| Crystal | Space group | System | Theory | Result |
|---|---|---|---|---|
| orthorhombic Ta$_2$O$_5$ | No. 65 | +2.4% biaxial strain in the (010) plane | PET-MAD-S 1.6 (machine-learned potential) | strain energy 23.68 meV atom⁻¹; average in-plane normal stress (+ tensile, − compressive) 10.90 GPa |
| trigonal Ge$_2$Ga$_2$Te$_5$ | No. 164 | on the lattice of Ge2Sc2Te5 | LDA | DOS within ~0.2 eV of E$_F$ 0.437 states/eV per atom |
| rhombohedral Fe$_3$Co$_4$ | No. 166 | - | MEAM (force field) | G$_{Hill}$ 88.67 GPa; Young's modulus (Voigt–Reuss–Hill average) 235.2 GPa; elastic stiffness constant C$_{11}$ 314.1 GPa; elastic stiffness constant C$_{12}$ 143.4 GPa; elastic stiffness constant C$_{13}$ 190.7 GPa; elastic stiffness constant C$_{33}$ 385.2 GPa |
| hexagonal InGaSe$_2$ | No. 187 | - | r2SCAN+D3(BJ) | elastic stiffness constant C$_{33}$ 45.10 GPa; elastic stiffness constant C$_{44}$ 9.65 GPa; Poisson's ratio ν$_H$ in the Hill approximation 0.262 |
| monoclinic MnFe$_2$ | No. 12 | +1.2% uniaxial strain along [001] | MACE-MPA-0 (machine-learned potential) | cell volume per atom 11 Å³/atom |
| CsLiSe2 | P63/mmc | - | PET-OMat-S (machine-learned potential) | wavenumber of the lowest-lying optical phonon at the Brillouin zone centre (negative if imaginary) -150.7 cm⁻¹ |
| tetragonal RuNi$_3$CuAl$_5$ | No. 99 | - | PBEsol | DOS within ~0.2 eV of E$_F$ 0.329 states/eV per atom |
| trigonal In$_3$Ga$_3$N$_4$As$_2$ | No. 156 | - | PET-OMAD-S (machine-learned potential) | elastic stiffness constant C$_{44}$ 41.34 GPa; Poisson's ratio ν$_H$ in the Hill approximation 0.322; Vickers hardness (empirical model) 6.349 GPa; longitudinal sound velocity v$_l$ (polycrystalline) 5.081 km s⁻¹; transverse sound velocity v$_t$ of the polycrystalline aggregate 2.604 km s⁻¹; Debye temperature from elastic wave velocities 338.1 K |
| TiSi2C3 | I-4m2 | - | LDA (VWN) | m$_h$* (harmonic average over directions) 0.699 m₀ |
| tetragonal FeNiB$_2$ | No. 119 | +3.6% biaxial strain in the (100) plane | SCAN | computed E$_g$ 0.0 eV |
| PdAuAg6 | P4/mmm | - | r2SCAN | cell volume per atom 17 Å³/atom |
| ZrGeSiN4 | Pm, no. 6 | - | MACE-MPA-0 (machine-learned potential) | ΔH$_f$ -0.7 eV/atom |